First-principles data

Calculations on a 2D slab of orthorhombic AgPbI3 [No. 36] (2L) with HSE06+D3(BJ) yield an electron affinity χ of 3.6 eV.
Calculations on the (100) monoclinic EuTiO3Cl surface [No. 12] (film thickness 9.3 Å) with PBEsol yield a net magnetization of 1.0 Bohr magnetons per atom.